Calculated properties

formula, space group, system, theory, remark, result
intermetallic Mg2Y3Ag, P4/mmm, "(1 1 0) facet, film 7.8 angstroms in thickness", GGA-PBEsol, -, electron work function 3.56 eV
intermetallic W4Mo4CoNi, P1, -, GGA-PBEsol, -, heat of formation 0.18 eV/atom
indium gallium selenide InGaSe2, P3m1, "2D sheet, 1L", vdW-DF-cx, doubtful, electron affinity χ 4.28 eV
intermetallic Ba5Mg4Ga, P4/mmm, "(1 0 1) facet, film 8.1 angstroms in thickness", DFT-LDA, -, electron work function 2.83 eV
Li2RaGeSe4, I-42m, -, HSE, -, mean atomic volume 26.7 Å³/atom
BaPtSi3, I4mm, "neutral Si vacancy (5-fold site), 25-atom cell, from the pure elements", PET-OMat-S (machine-learned potential), -, defect formation enthalpy ΔH_f 1.35 eV
intermetallic Pd11Au4In9, Cmmm, -, r²SCAN, -, electronic DOS in a window of about ±0.4 eV centered on the Fermi energy 0.336 states/eV per atom
intermetallic Ca2Au3Bi, P6/mmm, -, DFT-LDA, -, heat of formation -0.66 eV/atom
intermetallic Nb3Au, P4/mmm, "Ag substituting for Au, 1/8 substitution", r²SCAN, -, energy of substitution 1.01 eV
niobium vanadium germanide Nb4VGe3, I4/mcm, "(1 0 1) facet, film 11.2 angstroms in thickness", GGA-PBEsol, -, electronic DOS in a window of about ±0.2 eV centered on the Fermi energy 0.657 states/eV per atom
potassium gold carbide KAuC2, P4/mmm, "Cd substituting for Au, 1/8 substitution", r²SCAN, doubtful, energy of substitution 1.45 eV
BaTiO3 (barium titanium oxide), C2221, "Ca substituting for Ti (site 1 of 2), 1/6 substitution", r2SCAN+rVV10, doubtful, total spin magnetic moment of the cell 2 Bohr magnetons; max. atomic spin moment m_s 0.496 Bohr magnetons
intermetallic Pt3Ag2, P-3m1, "(10-10) facet, film 9.5 angstroms in thickness", HSE, -, electronic DOS in a window of about ±0.2 eV centered on the Fermi energy 0.515 states/eV per atom
intermetallic Ta2Ru3Rh3, Pm, -, r2SCAN+SOC, doubtful: it includes the strain energy of another functional's geometry, "E_mix (ref. TaRh3 and TaRu3, both P63/mmc) -5.337 meV atom⁻¹"
intermetallic Nb2In5, P4/mbm, "(1 0 0) facet, film 10.0 angstroms in thickness", OFR2, doubtful: it includes the strain energy of another functional's geometry, surface energy σ 1.37 J/m²
magnesium lead tin selenide MgPb3Sn2Se6, P3m1, -, PBE0, doubtful, computed largest energy gap near the Fermi level 0.953 eV; computed electronic gap between occupied and empty levels 0.953 eV